First-principles data

## rock-salt ZrC (space group Fm-3m), Ta substituting for Zr, 1 in 16
DFT-PBE results
a-axis length: 4.685 angstrom
⟨d⟩ from the doped site to its 6 NNs: 2.288 angstrom
atomic volume change ΔΩ/Ω0: -1.035 %